Calculated properties

Cd2Cs4GeSiTe8 in Pca2_1, no. 29 by r2SCAN+rVV10 -> E_f -0.74 eV/atom
Al4OsMo2B2 in Cmmm, no. 65 by DFT-r2SCAN -> E_f -0.53 eV/atom
HgSiO3 in I-4, no. 82 by r2SCAN0 -> E_f -1.94 eV/atom
NbInO3 in R3m, no. 160 by r2SCANh -> E_f -2.29 eV/atom